First-principles data

S substituting for Al at the Σ5 (310)[001] symmetric tilt grain boundary in CsCl-type RuAl, substituting for Al 2.5 Å from the boundary plane, one solute atom per 0.84 nm² by DFT-r2SCAN (remark: not checked against measurements) → segregation energy relative to a substitutional site in bulk RuAl (negative = favorable segregation) -0.79 eV
Cu substituting for Al at the metastable form of the coincidence interface of RuAl(110) with O-terminated α-quartz SiO2(0001), one solute per 1.26 nm² of interface, lattice-matched at 10:6 surface cells with a 0° twist, mismatch strain of 1.1% and -1% taken up by SiO2 by DFT-PBEsol (remark: not checked against measurements; an idealized interface, with no sites tried inside the SiO2; the partner has distorted; the clean interface may be only metastable; the interface was relaxed in a higher electronic state) → impurity segregation energy at the most favourable site with respect to a substitutional lattice site in bulk RuAl (negative = exothermic) -0.50 eV
Mn substituting for Ru at the RuAl(110)/Ti-terminated TiN(111) coincidence interface, on the most open Ru position, 1 solute per 1.64 nm², 13:21 surface-cell ratio, 11.3° in-plane rotation, TiN under 1.7% and -1.2% strain by DFT-r2SCAN (remark: not checked against measurements; an idealized interface, with no sites tried inside the TiN) → segregation energy relative to a substitutional site in bulk RuAl (negative = favorable segregation) 0.64 eV
Si substituting for Ru at the coincidence interface of RuAl(110) with Si-terminated 3C-SiC(111), one solute per 1.64 nm² of interface, lattice-matched at 13:20 surface cells with a 16.1° twist, mismatch strain of 0.8% and -1.3% taken up by SiC by RPBE (remark: not checked against measurements; an idealized interface, with no sites tried inside the SiC) → impurity segregation energy at the most favourable site with respect to a substitutional lattice site in bulk RuAl (negative = exothermic) -0.78 eV
Cl substituting for Ru at the coincidence interface of RuAl(110) with Ta-terminated WC-type TaN(0001), one solute atom per 1.51 nm², matched at 6:10 surface cells, rotated by 24.7°, TaN strained by 1.6% and -0.5% by DFT-r2SCAN (remark: not checked against measurements; an idealized interface, with no sites tried inside the TaN) → impurity segregation energy at the most favourable site with respect to a substitutional lattice site in bulk RuAl (negative = exothermic) -0.52 eV